Calculated properties

With DFT-HSE06, we obtain for ordered Sr0.5Ca0.5AgO2 (space group C2/c, no. 15) a mean atomic volume of 15 Å³ per atom. Calculations on CuAl (space group R-3m, no. 166) with SCAN yield a DOS within ~0.2 eV of E_F of 0.314 states/eV per atom and a ⟨v_F⟩ of 9.323 10⁵ m/s.